[r²SCAN + spin-orbit coupling] CaRh6As4 (space group P-6m2), r2SCAN structure: Sharvin conductance per unit area through the (0001) plane = 0.386 ×10¹⁵ S/m², Sharvin conductance per unit area through the (10-10) plane = 0.378 ×10¹⁵ S/m², Sharvin conductance per unit area through the (11-20) plane = 0.385 ×10¹⁵ S/m², Sharvin conductance per unit area through the (10-11) plane = 0.378 ×10¹⁵ S/m²
[DFT-r2SCAN] InGaZnO4 (amorphous), O atom (bonded to 1 In, 1 Ga and 2 Zn; 3.03 Å from the defect) at an O vacancy (charge 0; the missing O was bonded to 1 In, 1 Ga and 1 Zn; nearest metals In at 1.6 Å, Ga at 1.6 Å, Zn at 2.7 Å, Zn at 3.1 Å and Ga at 3.4 Å) (remark: such values missed their lab check; a learned potential made the glass): ¹⁷O C_Q = 1.97 MHz, EFG asymmetry parameter η = 0.78
[r²SCAN+rVV10//rev-vdW-DF2] solid Sn(S2CNEt2)2(Me)2, molecular crystal in the C2/c structure, primitive cell of 6 formula units (remark: the same calculation in rev-vdW-DF2 missed its lab check on differences between like compounds; melting and decomposition are ignored): log10(p_vap/Pa) at 25 °C = -7.2, log10(p_vap/Pa) at 150 °C = 0.3, log10(p_vap/Pa) at 200 °C = 2.1, log10(p_vap/Pa) at 250 °C = 3.6, sublimation temperature at 1 Torr vapor pressure = 473 K
[ωB97M-V/SMD//B3LYP-D4] the aqueous cleavage of the Si-O bond of Si(CH3)3-OSi(OH)3 (a cluster model of a silylated oxide or low-k film) by HO2⁻ (keeping its O-O bond), 3 further explicit waters, etchant at 1 mol/L, associative path (remark: this method missed its lab check): reactant complex (RC) electronic energy relative to infinitely separated reactants = -82.5 kJ/mol, Eel(TS1, Si-O formation) − Eel(separated reactants) = -16.6 kJ/mol, electronic energy ΔE of the addition intermediate referenced to the free reactants = -22.3 kJ/mol, electronic energy of the second transition state (Si–O bond breaking) with respect to the isolated reactants = -13.5 kJ/mol, product complex (PC) electronic energy relative to infinitely separated reactants = -58.3 kJ/mol
[PBEsol + defect scattering theory] Al3Zr (space group I4/mmm), D023 structure (remark: not checked against measurements): specific residual resistivity of excess Zr accommodated as Zr_Al antisites on 4e sites (dilute limit) = 28.6 uOhm cm
[PBEsol on r²SCAN geometries] Mo on Ir's site in amorphous Ir45Ta55, mean over sites (remark: not checked against measurements; a learned potential made the glass; some hops end in hardly any well; only 2 sites gave a value; sites were chosen for an easy hop of the host's atom): energy barrier for hopping into an adjacent Ir vacancy = 0.82 eV
[r²SCAN on HSE06 geometries] C (space group Fd-3m), interstitial C next to interstitial H, charge 0, spin 1/2, about Cs symmetry, nucleus: C with 4 C at 1.41 to 1.58 Å, 1.41 Å from the atom with the most spin: atomic spin population (Voronoi partitioning) = -0.007 electrons
[transition-state theory on rev-vdW-DF2//r²SCAN+rVV10] bare W(110), reaction [C4H12NSi]* + Ta(NMe2)5 → NMe2* + [C4H12NSi]Ta(NMe2)4* (Ta(NMe2)5 = pentakis(dimethylamido)tantalum) at a full inhibitor layer of bis(dimethylamino)dimethylsilane (bound by SiMe2(NMe2)2 → SiC4H12N* + C2H6N*; 1.3 per nm²), 1.48 nm² cell, gas at 10 Pa (remark: not checked against measurements; from a constrained structure, not a true saddle; the final products' energy is unknown; with estimated vibrations): common logarithm of the net per-site reaction rate in s⁻¹ at 150 °C, competition from other reactions ignored = -52.3, common logarithm of the net per-site reaction rate in s⁻¹ at 250 °C, competition from other reactions ignored = -43.5, common logarithm of the net per-site reaction rate in s⁻¹ at 350 °C, competition from other reactions ignored = -37.5
[r²SCAN ΔSCF on r²SCAN+rVV10 geometries] silylated SiO2 (α-cristobalite, (101) face) with 2.4 –OSi(CH₃)₃ and 2.4 residual OH per nm², Hf atom (bonded to 4 F, and to O of the surface) of intact adsorbed HfF4, coverage 0.61 × 10¹⁴ cm⁻² (remark: not checked against measurements; one of several forms of this termination; less sure for a transition metal in a compound): Hf 4f7/2 chemical shift referenced to the hafnium atom bonded to 4 F in the free HfF4 molecule = -2.17 eV, ΔBE_initial(Hf 4f7/2) vs. Hf bonded to 4 F in HfF4(g) = -0.93 eV, final-state contribution to the Hf 4f7/2 core-level shift relative to Hf bonded to 4 F in gas-phase HfF4 = -1.24 eV
[PBEsol on r²SCAN geometries] interstitially incorporated Ru in amorphous ZrO2, q = +4, midgap Fermi level, mean over the most stable site in each supercell (remark: not checked against measurements; a learned potential made the glass): solution energy referenced to bulk Ru = 2.73 eV, solution energy relative to an isolated Ru atom = -5.04 eV
[optB88-vdW//r²SCAN+rVV10] bare (0001) face of ruthenium, reaction [C2H3O2]* + Ru(dmpd)2 → dmpd* + [C2H3O2]Ru(dmpd)* (Ru(dmpd)2 = bis(2,4-dimethylpentadienyl)ruthenium) at a full inhibitor layer of acetic acid (bound by AcOH → C2H3O2* + ½ H2; 7.6 per nm²), less one molecule per cell,, surface cell area 1.57 nm² (remark: not checked against measurements; from a constrained structure, not a true saddle): ΔETS (vs. separated reactants) = 4.76 eV, activation energy Ea referenced to the adsorbed state = 5.51 eV
[ωB97M-V/SMD//B3LYP-D4] scission of the Si-N bond of Si(OH)3-N(SiH3)2 (a Si3N4 model cluster) by H2F3⁻ in aqueous solution, associative pathway, 3 additional explicit waters, etchant concentration 1 mol/L (remark: this method missed its lab check; ωB97M-V's Si-N barriers are far below those from measured etch rates): electronic part (gas phase) of the Gibbs activation barrier at 25 °C = -71.6 kJ/mol, implicit-solvent correction to the activation free energy at 25 °C = 42.4 kJ/mol, vibrational zero-point term in the activation Gibbs energy at T = 25 °C = 15.2 kJ/mol, thermal enthalpy contribution to the Gibbs free energy of activation at 25 °C = -4.3 kJ/mol, −TΔ‡S (25 °C) = 68.5 kJ/mol
[ωB97M-V//ωB97X-D3(BJ)] the gas-phase dissociative ionization e⁻ + BH2(AsH3) → BH(AsH3)⁺ (rearranged) + H + 2 e⁻ (remark: not checked against measurements; the neutral has a lower form): thermochemical reaction threshold ΔE(0 K) = 10.42 eV
[rev-vdW-DF2] interstitial carbon just below the rhodium (100) surface, 1.7 C atoms/nm², lowest-energy site 2.15–4.3 Å below the surface: largest host-lattice atomic displacement u_max = 0.17 Å, energy penalty for host lattice deformation = 0.59 eV
[transition-state theory on HSE06-D3(BJ)//r²SCAN+rVV10] a-HfO2 with a surface OH coverage of 6.7 per nm², reaction O-H* + HfCpCl3 → O-Hf(C5H5)Cl2* + HCl (HfCpCl3 = trichloro(cyclopentadienyl)hafnium) at a full inhibitor layer of bis(dimethylamino)dimethylsilane (bound by SiMe2(NMe2)2 + H* → SiC4H12N* + C2H7N; 1.7 per nm²), 10 Pa gas pressure, 1.19 nm² cell (remark: not checked against measurements; from a constrained structure, not a true saddle; one patch of a glass that a learned potential made; with estimated vibrations): kB T² d ln k/dT for the reaction from the adsorbed state at 250 °C = 0.13 eV, log10 of the surface reaction rate constant relative to the adsorbed state, k in s⁻¹, T = 250 °C = 9.8, log10 of the reactive sticking probability at 250 °C = -9.7
[DFT-HSE06] 4H-SiC, boron-vacancy pair (B_Si–Vac_C), 4H polytype, charge 0, spin 1/2, on the hexagonal site of C and the quasi-cubic site of Si, about Cs symmetry, nucleus: C with 4 Si at 1.87 to 1.88 Å, 1.88 Å from the atom with the most spin: smallest-magnitude principal component of the carbon-13 HFC tensor = 10.2 MHz, principal ¹³C hyperfine coupling constant of intermediate magnitude = 10.6 MHz, ¹³C hyperfine tensor eigenvalue with the largest absolute value = 21.2 MHz, core-polarization contribution to the ¹³C isotropic hyperfine coupling constant = -2.86 MHz